DFT results

## Ag3InF7 (Cm)
r2SCAN meta-GGA results
magnetization M: 0.09 Bohr magnetons per atom